{"compound": "In4Sb2Se9", "space_group": "Cm", "method": "MS-PBEl", "calculated bandgap [eV]": 0.15}
{"compound": "Y4Ti3O12", "space_group": "R-3", "method": "r²SCAN", "calculated bandgap [eV]": 3.24}
{"compound": "Re3Pt12Cu", "space_group": "P4/mmm", "method": "HSE06", "calculated bandgap [eV]": 0.00}
{"compound": "Ge2TeSe", "space_group": "P4/mmm", "system": "-1% uniaxial strain along [110]", "method": "LDA", "calculated bandgap [eV]": 0.00}
{"compound": "C10H6O6", "space_group": "C2/c", "system": "under an applied pressure of 3 GPa", "method": "rVV10", "calculated bandgap [eV]": 2.06}
{"compound": "CS2", "space_group": "P42/mnm", "system": "under an applied pressure of 2 GPa", "method": "r²SCAN+rVV10", "calculated bandgap [eV]": 2.47}
{"compound": "V3Co", "space_group": "Pm-3n", "system": "-2% equibiaxial strain in (110)", "method": "HSE06", "calculated bandgap [eV]": 0.00}
{"compound": "Mg2Sc2Mn", "space_group": "I4/mmm", "method": "PBEsol+DMFT", "calculated bandgap [eV]": 0.00}